Compound	Symmetry	Functional	Result
SrIrGa$_{6}$	P4/mmm, #123	r²SCAN	Δ$_{SC}$ 0.17 meV; superconducting gap spread 30 %; superconducting London penetration depth 47 nm; superconducting coherence length 650 nm; γ (with electron-phonon mass enhancement) 9.1 mJ/(K² mol of formula units); DOS at E$_{F}$ summed over both spin channels 0.32 per eV per atom
Sr$_{2}$Pd$_{4}$Ga$_{3}$Al	P$\bar{4}$m2, #115	r²SCAN	Δ$_{SC}$ 0.16 meV; superconducting gap spread 49 %; superconducting London penetration depth 50 nm; superconducting coherence length 510 nm; γ (with electron-phonon mass enhancement) 19 mJ/(K² mol of formula units); DOS at E$_{F}$ summed over both spin channels 0.50 per eV per atom
Sr$_{2}$PdAu$_{3}$Al$_{4}$	P$\bar{4}$m2, #115	r²SCAN	Δ$_{SC}$ 0.083 meV; superconducting London penetration depth 50 nm; superconducting coherence length 1100 nm; γ (with electron-phonon mass enhancement) 15 mJ/(K² mol of formula units); DOS at E$_{F}$ summed over both spin channels 0.43 per eV per atom; unscreened plasma energy ħω_pl 4.8 eV
InSnSb	P3m1, #156	r²SCAN	Δ$_{SC}$ 0.28 meV; superconducting gap spread 30 %; superconducting London penetration depth 42 nm; superconducting coherence length 500 nm; γ (with electron-phonon mass enhancement) 4.1 mJ/(K² mol of formula units); DOS at E$_{F}$ summed over both spin channels 0.35 per eV per atom
Ti4SiN2	Cmcm	r²SCAN	Δ$_{SC}$ 0.090 meV; superconducting London penetration depth 77 nm; superconducting coherence length 480 nm; γ (with electron-phonon mass enhancement) 11 mJ/(K² mol of formula units); DOS at E$_{F}$ summed over both spin channels 0.50 per eV per atom; unscreened plasma energy ħω_pl 3.0 eV
LaRuGe$_{3}$	I4mm, #107	r²SCAN	Δ$_{SC}$ 0.024 meV; superconducting London penetration depth 58 nm; superconducting coherence length 3600 nm; γ (with electron-phonon mass enhancement) 6.3 mJ/(K² mol of formula units); DOS at E$_{F}$ summed over both spin channels 0.39 per eV per atom; unscreened plasma energy ħω_pl 4.0 eV
Ta$_{5}$Se$_{2}$	I4/mmm, #139	r²SCAN	Δ$_{SC}$ 0.90 meV; superconducting gap spread 100 %; superconducting London penetration depth 75 nm; superconducting coherence length 46 nm; γ (with electron-phonon mass enhancement) 21 mJ/(K² mol of formula units); DOS at E$_{F}$ summed over both spin channels 0.69 per eV per atom
Sc$_{4}$HfN$_{4}$	R$\bar{3}$m, #166	r²SCAN	Δ$_{SC}$ 0.061 meV; superconducting London penetration depth 63 nm; superconducting coherence length 1100 nm; γ (with electron-phonon mass enhancement) 11 mJ/(K² mol of formula units); DOS at E$_{F}$ summed over both spin channels 0.37 per eV per atom; unscreened plasma energy ħω_pl 3.7 eV
NbS	P$\bar{6}$m2, #187	r²SCAN	Δ$_{SC}$ 0.62 meV; superconducting gap spread 76 %; superconducting London penetration depth 41 nm; superconducting coherence length 130 nm; γ (with electron-phonon mass enhancement) 4.8 mJ/(K² mol of formula units); DOS at E$_{F}$ summed over both spin channels 0.64 per eV per atom
Nb$_{3}$P	P4$_{2}$/n, #86	GGA-PBEsol	Δ$_{SC}$ 0.27 meV; superconducting gap spread 19 %; superconducting London penetration depth 120 nm; superconducting coherence length 95 nm; γ (with electron-phonon mass enhancement) 10 mJ/(K² mol of formula units); DOS at E$_{F}$ summed over both spin channels 0.70 per eV per atom
SrPd$_{2}$SnSi	P4/nmm, #129	r²SCAN	Δ$_{SC}$ 0.34 meV; superconducting gap spread 120 %; superconducting London penetration depth 54 nm; superconducting coherence length 230 nm; γ (with electron-phonon mass enhancement) 9.0 mJ/(K² mol of formula units); DOS at E$_{F}$ summed over both spin channels 0.45 per eV per atom
Li3Hg	Fm-3m	PBEsol with spin–orbit coupling	Δ$_{SC}$ 0.32 meV; superconducting gap spread 33 %; superconducting London penetration depth 41 nm; superconducting coherence length 300 nm; γ (with electron-phonon mass enhancement) 6.9 mJ/(K² mol of formula units); DOS at E$_{F}$ summed over both spin channels 0.42 per eV per atom
trigonal BaSi2	P-3m1	r²SCAN	Δ$_{SC}$ 0.018 meV; superconducting London penetration depth 66 nm; superconducting coherence length 5700 nm; γ (with electron-phonon mass enhancement) 2.7 mJ/(K² mol of formula units); DOS at E$_{F}$ summed over both spin channels 0.28 per eV per atom; unscreened plasma energy ħω_pl 3.5 eV
YIr$_{3}$B$_{2}$	P6/mmm, #191	r²SCAN	Δ$_{SC}$ 0.97 meV; superconducting gap spread 95 %; superconducting London penetration depth 63 nm; superconducting coherence length 62 nm; γ (with electron-phonon mass enhancement) 8.5 mJ/(K² mol of formula units); DOS at E$_{F}$ summed over both spin channels 0.30 per eV per atom
YScIn$_{6}$	P4/mmm, #123	r²SCAN	Δ$_{SC}$ 0.14 meV; superconducting London penetration depth 40 nm; superconducting coherence length 810 nm; γ (with electron-phonon mass enhancement) 15 mJ/(K² mol of formula units); DOS at E$_{F}$ summed over both spin channels 0.51 per eV per atom; unscreened plasma energy ħω_pl 6.1 eV
A15 Nb$_{3}$Ir	-	PBEsol with spin–orbit coupling	Δ$_{SC}$ 1.0 meV; superconducting gap spread 28 %; superconducting London penetration depth 69 nm; superconducting coherence length 40 nm; γ (with electron-phonon mass enhancement) 14 mJ/(K² mol of formula units); DOS at E$_{F}$ summed over both spin channels 0.85 per eV per atom